Computed values

We ran DFT (PBEsol) on rutile ZnF2 (P42/mnm) (+2.4% biaxial strain in the (001) plane) and found that its calculated minimum direct band gap is 3.478 eV. Experimentally, unstrained ZnF2 (P42/mnm) has a band gap of 7.0 eV. We ran hybrid DFT (HSE06) on AlScO3 (P3m1) and found that its calculated minimum direct band gap is 5.283 eV.